{"formula": "Zr2S2TeSe", "sg": "P3m1", "xc": "GGA-PBEsol", "remark": "doubtful: it includes the strain energy of another functional's geometry", "formation energy per atom [eV/atom]": -1.35}